Calculated properties

compound, symmetry, functional, result
ZrNaS2, R-3m, r2SCAN, ΔHf -1.7 eV/atom
ZrBa2Se4, P4_2/ncm, r2SCAN+rVV10, ΔHf -2.1 eV/atom
CaRbSb, P4/nmm, G0W0 with spin-orbit coupling, calculated bandgap 2.6 eV
indium orthoarsenate (InAsO4), I-4, r2SCAN, mh* along the heaviest direction 14.19 m₀; energy separation between the highest and second-highest valence bands at the VBM k-point 0.27 eV; minimum vertical separation between the two lowest conduction bands near the CBM 4.91 eV; closest approach in energy of the top valence band to the next lower band around the VBM 0.00 eV
ZnHg2MgS4, P-4m2, HSE06, calculated smallest direct gap 1.80 eV
Ta2CTe2, P-3m1, r2SCAN+rVV10, ΔHf -0.6 eV/atom
CdMg2As2, P3m1, "a calculation of effective masses (r2SCAN on HSE06's structure, without spin-orbit coupling)", average hole effective mass 0.39 m₀; DOS effective mass of electrons mde 0.59 m₀; electron effective mass in the lightest direction 0.20 m₀; heaviest principal electron mass 0.21 m₀; splitting between the lowest and next conduction bands at the conduction band minimum 0.96 eV; hole DOS mass 1.05 m₀
GaHgAgSe3, C222_1, r2SCAN+rVV10, D_calc 6.72 g/cm3; energy relative to the most stable decomposition products 4 meV atom⁻¹; energy of cohesion 2.93 eV/atom